Within SCAN, B2NP (space group P-4m2, #115) is found to have an energy relative to the composition-weighted average of BN and BP in their F-43m forms of 560.4 meV/atom.